Crystal & System & Functional & Sr-C internuclear distance [Å] \\
\hline
gaseous SrMe⁺ & singlet, cation of: methylstrontium & ωB97X-D3(BJ) & 2.416 \\